According to HSE06, tetragonal ordered Ta2W2.5Mo0.5 (P4/mmm, tetragonal) has a DOS near E_F (about ±0.2 eV) of 0.490 states/eV per atom.
At the LDA level, a tetragonal V7Si(100) slab (I4/mmm, tetragonal) (t_film = 6.3 Å) shows a DOS near E_F (about ±0.2 eV) of 1.590 states/eV per atom.
At the HISS level, a tetragonal Pt3Ag2(110) slab (I4/mmm, tetragonal) (t_film = 3.9 Å) (remark: doubtful) shows a DOS near E_F (about ±0.2 eV) of 0.500 states/eV per atom.
According to r2SCAN, Pd4Cu3Ga2 (P-3m1) has a DOS near E_F (about ±0.2 eV) of 0.222 states/eV per atom.
At the MVS level, a (11-20) film of Zr3O (about 11 Å thick, with Ti for the outermost Zr) shows a DOS near E_F (about ±0.2 eV) of 0.676 states/eV per atom, a spin polarization near E_F of 18.68 % and a maximum spin magnetic moment on a single atom of 1.177 μ_B.
At the PBEsol level, the (100) surface of ScPdAg (I4mm) (8.5 Å film) (remark: doubtful) shows a DOS near E_F (about ±0.2 eV) of 0.486 states/eV per atom.
At the HSE06 level, tetragonal Ir2AuZn3 (P4/mmm, tetragonal) shows a DOS near E_F (about ±0.2 eV) of 0.197 states/eV per atom.
At the r2SCAN+D3(BJ) level, cubic Ra2LuMoO6 (Fm-3m, cubic) shows a DOS near E_F (about ±0.2 eV) of 0.392 states/eV per atom.
According to r2SCAN, a tetragonal BaMgGa3(100) slab (I-4m2, tetragonal) (t_film = 11.3 Å) has a DOS near E_F (about ±0.2 eV) of 0.419 states/eV per atom.
At the r2SCAN level, a monoclinic Ba2Sr8Mg(110) slab (C2/m, monoclinic) (t_film = 18.2 Å) shows a DOS near E_F (about ±0.2 eV) of 1.351 states/eV per atom.
At the PBEsol level, SrPdGa2 (R-3m) shows a DOS near E_F (about ±0.2 eV) of 0.784 states/eV per atom and a mean Fermi speed of 4.621 10⁵ m/s.
At the r2SCAN level, the (11-20) surface of La2Pt3NiIn2 (P3m1) (4.6 Å film) shows a DOS near E_F (about ±0.2 eV) of 0.519 states/eV per atom.
According to r2SCAN, a tetragonal NbAu2Zn3(101) slab (P4/mmm, tetragonal) (t_film = 5.5 Å) has a DOS near E_F (about ±0.2 eV) of 0.532 states/eV per atom.
According to HSE06, the (010) surface of ZrNiGe (Pnma) (7.7 Å film) has a DOS near E_F (about ±0.2 eV) of 0.501 states/eV per atom.
At the optB88-vdW level, a hexagonal Ta4ZnGaC2(11-20) slab (P-6m2, hexagonal) (t_film = 4.6 Å) (remark: doubtful) shows a DOS near E_F (about ±0.2 eV) of 0.551 states/eV per atom.
According to PBEsol, a rhombohedral Mn3Ge2(10-11) slab (R-3m, rhombohedral) (t_film = 16.8 Å) (remark: doubtful: the cells may be in different spin or electronic states, so their differences needn't come from the stated change) has a DOS near E_F (about ±0.2 eV) of 0.842 states/eV per atom, a spin polarization near E_F of 17.48 % and a maximum spin magnetic moment on a single atom of 2.154 μ_B.